Computed values

## gaseous GeCl3(NiPr2), name: trichloro(diisopropylamino)germane
ωB97M-V without VV10//ωB97X-D3(BJ) results
total dipole moment: 3.19 D